First-principles data

Within r2SCAN+rVV10, MgNi2Bi (P3) is found to have a formation energy per atom of -0.08 eV/atom.
Within r2SCAN, barium nickel oxide (Ba₁₀Ni₅O₁₇) (C2/m) is found to have a formation energy per atom of -2.23 eV/atom.
Within r2SCAN, intermetallic Ta₉Os₁₅Al₈ (F4̄3m) is found to have a formation energy per atom of -0.58 eV/atom.
intermetallic YPd₄Au₇ (P1̄) was studied in r2SCAN, where its formation energy per atom equals -0.34 eV/atom.
Within r2SCAN, Cr7N (P4/nmm) is found to have a formation energy per atom of -0.21 eV/atom.
zinc zirconium nitride (ZnZrN₂) (Pna2₁) was studied in r2SCAN, where its formation energy per atom equals -1.06 eV/atom.
Within r2SCAN, silver titanium niobium oxide (AgTiNbO₅) (Pnma) is found to have a formation energy per atom of -2.54 eV/atom.
gallium hafnium oxide (GaHf₂O₄) (P1) was studied in r2SCAN, where its formation energy per atom equals -3.17 eV/atom.
copper selenide (Cu₂Se) (P1̄) (non-spin-polarized) was studied in r2SCAN+rVV10, where its formation energy per atom equals -0.11 eV/atom. In experiments on Cu2Se (phase not stated), the formation enthalpy is -59.4 kJ/mol (298 K).
Within r2SCAN+rVV10, SrPb₂SnTeSe₃ (Pmmm) is found to have a formation energy per atom of -0.95 eV/atom.
B4 MgSe (non-spin-polarized) was studied in r2SCAN+rVV10, where its formation energy per atom equals -1.45 eV/atom. As measured, MgSe (phase not stated) has a formation enthalpy of -272.9 kJ/mol.
B1 YAs was studied in r2SCAN+rVV10, where its formation energy per atom equals -1.83 eV/atom. Experiment gives it a formation enthalpy of -77.4 kcal/mol (NaCl structure).
NiAuNO5 (P-1) was studied in r2SCAN+rVV10, where its formation energy per atom equals -0.47 eV/atom.
manganese iron germanide (Mn₂FeGe) (I4̄m2) was studied in r2SCAN, where its formation energy per atom equals -0.11 eV/atom.
Within r2SCAN+rVV10, indium aluminum niobium selenide (InAlNbSe₅) (P1̄) is found to have a formation energy per atom of -0.80 eV/atom.
intermetallic TiAu₄ (I4/m) was studied in r2SCAN, where its formation energy per atom equals -0.31 eV/atom.
Within r2SCAN+U, BeMn2F6 (C2/c) is found to have a formation energy per atom of -3.10 eV/atom.
Within r2SCAN, Sc(BrO₃)(SeO₄) (P3) is found to have a formation energy per atom of -1.14 eV/atom.
Within r2SCAN+rVV10, TaOI₂Cl (C2/m) is found to have a formation energy per atom of -1.53 eV/atom.
Within r2SCAN+U+rVV10, PbTiO2 (C2/m) is found to have a formation energy per atom of -2.44 eV/atom.
sodium ruthenium oxide (Na₄RuO₄) (I4/m) was studied in r2SCAN, where its formation energy per atom equals -1.45 eV/atom.
Within r2SCAN+U, NiMnO2 (Pmma) is found to have a formation energy per atom of -1.50 eV/atom.
Within r2SCAN+U, PbCu6O8 (Fm-3m) is found to have a formation energy per atom of -0.84 eV/atom.
Within r2SCAN+rVV10, BiZn₂Mn₂GaTe₄ (Imm2) is found to have a formation energy per atom of -0.39 eV/atom.